{"compound": "Cu5Ni", "space_group": "P2/m, no. 10", "method": "DFT (r2SCAN)", "wavenumber of the lowest-lying optical phonon at the Brillouin zone centre (negative if imaginary) [cm⁻¹]": 102.5}
{"compound": "LaMoN3", "space_group": "Pmc21, no. 26", "method": "DFT (r2SCAN)", "wavenumber of the lowest-lying optical phonon at the Brillouin zone centre (negative if imaginary) [cm⁻¹]": 56.25}
{"compound": "cubic Cu3N", "system": "+1.5% biaxial strain in the (001) plane", "method": "DFT-PBEsol", "wavenumber of the lowest-lying optical phonon at the Brillouin zone centre (negative if imaginary) [cm⁻¹]": 89.36}
{"compound": "Br2Cl2Cs2Pt", "space_group": "Pmm2, no. 25", "method": "vdW-DF3-opt2", "wavenumber of the lowest-lying optical phonon at the Brillouin zone centre (negative if imaginary) [cm⁻¹]": 53.32}
{"compound": "CsNaO4Os", "space_group": "I-4, no. 82", "method": "WC", "wavenumber of the lowest-lying optical phonon at the Brillouin zone centre (negative if imaginary) [cm⁻¹]": 73.51}
{"compound": "ZnRh2NiC", "space_group": "P4/mmm", "method": "MACE-MPA-0 (machine-learned potential)", "wavenumber of the lowest-lying optical phonon at the Brillouin zone centre (negative if imaginary) [cm⁻¹]": 84.18}
{"compound": "ScPdNiIn", "space_group": "F-43m", "method": "MACE-MPA-0 (machine-learned potential)", "wavenumber of the lowest-lying optical phonon at the Brillouin zone centre (negative if imaginary) [cm⁻¹]": 95.36}
{"compound": "HfInNb3Pt", "space_group": "P1, no. 1", "method": "PET-MAD-S 1.6 (machine-learned potential)", "wavenumber of the lowest-lying optical phonon at the Brillouin zone centre (negative if imaginary) [cm⁻¹]": 51.58}
{"compound": "IrKS2", "space_group": "P63/mmc, no. 194", "method": "PET-OMAD-S (machine-learned potential)", "wavenumber of the lowest-lying optical phonon at the Brillouin zone centre (negative if imaginary) [cm⁻¹]": 39.30}
{"compound": "wurtzite BAs", "space_group": "P63mc", "system": "at 8 GPa", "method": "DFT (r2SCAN)", "wavenumber of the lowest-lying optical phonon at the Brillouin zone centre (negative if imaginary) [cm⁻¹]": 137.4, "isotropic average of the lattice thermal conductivity tensor at 300 K [W m⁻¹ K⁻¹]": 1162, "lattice thermal conductivity κ_⊥ (normal to c) at 300 K [W m⁻¹ K⁻¹]": 1244, "lattice thermal conductivity in the c direction at 300 K [W m⁻¹ K⁻¹]": 1000, "Tr(κ_L)/3 at 300 K with zero isotopic mass variance [W m⁻¹ K⁻¹]": 1342, "observed": "BAs (F-43m) at ambient pressure: thermal conductivity 1000 W/(m K); BAs (zincblende, F-43m): thermal conductivity 1000 W/(m K) (single crystal, grown by chemical vapor transport), thermal conductivity 1000 W/(m K) (single crystal, grown by CVT with NH4I)"}
{"compound": "WC-type MoN", "space_group": "P-6m2", "method": "DFT-PBEsol", "wavenumber of the lowest-lying optical phonon at the Brillouin zone centre (negative if imaginary) [cm⁻¹]": 506.2}
{"compound": "In2O7Si2", "space_group": "C2/m, no. 12", "system": "+2% uniaxial strain along [001], other dimensions held", "method": "SOGGA", "wavenumber of the lowest-lying optical phonon at the Brillouin zone centre (negative if imaginary) [cm⁻¹]": 105.6}